DFT results

At the DD-PBE0 on HSE06 geometries level, interstitial Hf in monoclinic HfO2 (P21/c) (charge +1, spin 1/2, about C1 symmetry, nucleus: Hf with 7 O at 2.11 to 2.47 Å and 2 Hf at 2.56 to 2.72 Å, part of the defect and with the most spin) (remark: hardly checked against measurements for such a metal; the orbital term is left out, and may be large; the isotropic part lacks core polarization) shows a ¹⁷⁷Hf isotropic hyperfine parameter a$_{iso}$ of 162 MHz and a dipolar ¹⁷⁷Hf hyperfine coupling constant T (A∥ = a$_{iso}$ + 2T) of 16.3 MHz.